At the r2SCAN with HSE06's shift level, a-Ge-Pb-Te-O (cation ratio Ge:Pb:Te = 32:31:37) (remark: a learned potential made the glass) shows a calculated optical band gap Eg from the Tauc plot of 3.83 eV and a refractive index at 633 nm of 2.086. According to r2SCAN, amorphous Y-doped Ta2O5 (14 cation % Y) (remark: a learned potential made the glass) has a static dielectric constant of 20.3. According to r2SCAN with HSE06's shift, amorphous germanium-silicon-selenium-sulfur (15 at.% Ge, 19 at.% Si, 54 at.% Se and 12 at.% S) (remark: a learned potential made the glass; this method failed a lab check: Tauc gap, between like materials) has a calculated optical band gap Eg from the Tauc plot of 1.85 eV. According to r2SCAN with HSE06's shift, amorphous germanium-antimony-tellurium-selenium (42 at.% Ge, 23 at.% Sb, 28 at.% Te and 7 at.% Se) (remark: a learned potential made the glass; this method failed a lab check: Tauc gap, between like materials) has a calculated optical band gap Eg from the Tauc plot of 0.433 eV. At the r2SCAN with HSE06's shift level, amorphous Zr94Al6 oxide (remark: a learned potential made the glass) shows a calculated optical band gap Eg from the Tauc plot of 5.11 eV and a refractive index at 633 nm of 2.177. At the r2SCAN level, zirconium-tungsten-aluminum metallic glass (54 at.% Zr, 28 at.% W and 18 at.% Al) (remark: a learned potential made the glass) shows a density ρ of 8.830 g cm⁻³, an average atomic coordination of 12.3, a mean bond distance of 3.047 Å and a ΔE_form of 0.0506 eV per atom. According to r2SCAN, amorphous Y50Zr30Ti20 (remark: a learned potential made the glass) has a density ρ of 5.022 g cm⁻³, an average atomic coordination of 11.9, a mean bond distance of 3.341 Å and a ΔE_form of 0.195 eV per atom. At the r2SCAN level, a-Ta-Ti-Al-O (cation ratio Ta:Ti:Al = 48:38:14) (remark: a learned potential made the glass) shows a static dielectric constant of 18.1. At the r2SCAN+rVV10 level, amorphous Zr33Ta31Ti31Ge5 oxide (remark: a learned potential made the glass) shows a density ρ of 5.826 g cm⁻³, a Young's modulus E of 113 GPa, a mean coordination of the cations of 5.87, a mean bond distance of 2.016 Å and a ΔE_form of -3.25 eV per atom. According to r2SCAN with HSE06's shift, a-Al-B-Li-Si-O (cation ratio Al:B:Li:Si = 44:25:24:7) (remark: a learned potential made the glass) has a calculated optical band gap Eg from the Tauc plot of 6.37 eV and a refractive index at 633 nm of 1.580. According to r2SCAN with HSE06's shift, amorphous indium-germanium-selenium (19 at.% In, 38 at.% Ge and 43 at.% Se) (remark: a learned potential made the glass) has a refractive index at 1550 nm of 3.975. According to r2SCAN with HSE06's shift, a-ITZO (In:Zn:Sn = 75:19:6) (remark: a learned potential made the glass) has a refractive index at 633 nm of 2.148. At the r2SCAN level, amorphous germanium-arsenic-tellurium-selenium (21 at.% Ge, 28 at.% As, 29 at.% Te and 22 at.% Se) (remark: a learned potential made the glass) shows a static dielectric constant of 15.9. At the r2SCAN+D3 level, amorphous germanium-selenium (19 at.% Ge and 81 at.% Se) (remark: a learned potential made the glass) shows an energy of formation per atom of -0.0813 eV per atom. According to r2SCAN with HSE06's shift, amorphous Ge36As21Te25S18 (remark: a learned potential made the glass; this method failed a lab check: Tauc gap, between like materials) has a calculated optical band gap Eg from the Tauc plot of 0.571 eV. At the r2SCAN with HSE06's shift level, a-Si14.6Al12.4Mg10.2B7.1O29.5N26.2 (remark: a learned potential made the glass) shows a calculated optical band gap Eg from the Tauc plot of 4.90 eV and a refractive index at 633 nm of 1.806.